DFT results

formula & system & method & remark & out-of-plane polar cation-anion offset in cation plane 13 [Å] & out-of-plane polar cation-anion offset in cation plane 14 [Å] & out-of-plane polar cation-anion offset in cation plane 15 [Å] & out-of-plane polar cation-anion offset in cation plane 16 [Å] & out-of-plane polar cation-anion offset in cation plane 17 [Å] \\
\hline
tetragonal P4mm PbZr0.5Ti0.5O3(001) ferroelectric capacitor with Au(001) electrodes under short-circuit boundary conditions & 17 cation planes thick, ending in (Zr,Ti)O2, ordered alloy, fcc Au strained to fit the film, abrupt single-domain model, planes counted from the interface that the polarization points away from & r2SCAN+rVV10 & not checked against measurements & 0.32 & 0.41 & 0.32 & 0.35 & 0.41 \\